Simulation summary

| Crystal | Space group | System | Method | Remark | E_form [eV per atom] |
|---|---|---|---|---|---|
| RuV2 | #63 | - | MS1 | doubtful: it includes the strain energy of another functional's geometry | -0.40 |
| Ga3Mn2Ti | #65 | - | PBEsol | - | -0.25 |
| Pb4CdTe3S2 | Imm2 | - | HSE06 | - | -0.44 |
| Hf4O3N2 | C2/m | - | r2SCAN | - | -2.59 |
| ScSbSe3 | R3m | - | r2SCAN+D3(BJ) | - | -1.10 |
| Rh3Ta | #194 | - | optB88-vdW | doubtful: it includes the strain energy of another functional's geometry | -0.57 |
| Ga2Zn2Pt2Sc | #166 | - | r2SCAN+SOC | doubtful: it includes the strain energy of another functional's geometry | -0.71 |
| Zr4Hf2CO2 | #12 | - | SevenNet-0 (machine-learned potential) | - | -1.35 |
| RuKTeO6 | #149 | - | PBEsol | not the ground state | -1.19 |
| Ga3Al4N7 | R-3m | - | PBEsol | - | -0.83 |
| In3AuZr4 | #123 | - | r2SCAN | - | -0.47 |
| TcAg2I6 | #148 | sheet, 1-layer slab | r2SCAN | doubtful: it includes the strain energy of another functional's geometry | -0.29 |
| PdAuSn | I4mm | - | r2SCAN | - | -0.26 |
| AlGa4P3As2 | #160 | - | r2SCAN | - | -0.53 |
| CaRuO3 | P6322 | - | HSE06 | - | -1.78 |
| Au3CuIn | Pmmn | - | HSE06 | doubtful: it includes the strain energy of another functional's geometry | -0.09 |
| In4Ir2Y3 | #174 | - | optB88-vdW | - | -0.66 |
| TiZr5Hf2C4N4 | #12 | - | PET-OMat-S (machine-learned potential) | - | -1.39 |
| Tl2O2ClBr | Pmm2 | - | MS1 | doubtful: it includes the strain energy of another functional's geometry | -0.64 |
| RhCs2F6 | #164 | - | SevenNet-0 (machine-learned potential) | - | -2.22 |
| CdSbO2F | P21/m | sheet, 1 layer | rVV10 | - | -1.48 |
| GaIn5Se3S3 | #8 | - | r2SCAN+D3(BJ) | - | -0.70 |
| Cd5Pd4 | #139 | - | r2SCAN | - | -0.33 |
| In8Cu2AuAg | #139 | - | SCAN | doubtful: it includes the strain energy of another functional's geometry | -0.15 |